r2SCAN+rVV10 run on cubic Cs₂NaSbCl₆ finished: average Bader volume per Cs atom = 38.9 Å3, average Bader volume per Na atom = 8.6 Å3, average Bader volume per Sb atom = 17.8 Å3, average Bader volume per Cl atom = 33.3 Å3
r2SCAN run on Pd-Au compound Pd₄Au₃ [C2/m] finished: average Bader volume per Pd atom = 15.7 Å3, average Bader volume per Au atom = 17.3 Å3
r2SCAN+rVV10 run on C12H12Cl2N2O3 [P-1] finished: average Bader volume per C atom = 9.0 Å3, average Bader volume per H atom = 6.0 Å3, average Bader volume per O atom = 15.6 Å3, average Bader volume per N atom = 11.4 Å3, average Bader volume per Cl atom = 30.5 Å3
r2SCAN run on platinum titanium telluride (PtTi₃Te₆) [R3̄] finished: average Bader volume per Pt atom = 21.0 Å3, average Bader volume per Ti atom = 11.2 Å3, average Bader volume per Te atom = 32.7 Å3
r2SCAN run on SrScO(AsO₄) [C2/c] finished: average Bader volume per Sr atom = 16.9 Å3, average Bader volume per Sc atom = 8.6 Å3, average Bader volume per As atom = 7.7 Å3, average Bader volume per O atom = 15.4 Å3
r2SCAN run on La4FeIn [Immm] finished: average Bader volume per La atom = 29.0 Å3, average Bader volume per Fe atom = 22.7 Å3, average Bader volume per In atom = 43.3 Å3
r2SCAN+rVV10 run on La₄CBiSb [Cmcm] finished: average Bader volume per La atom = 25.5 Å3, average Bader volume per C atom = 17.3 Å3, average Bader volume per Bi atom = 48.9 Å3, average Bader volume per Sb atom = 48.0 Å3
r2SCAN+U+rVV10 run on potassium iron bromide (KFeBr₃) [Pnma] finished: average Bader volume per K atom = 20.7 Å3, average Bader volume per Fe atom = 12.2 Å3, average Bader volume per Br atom = 34.4 Å3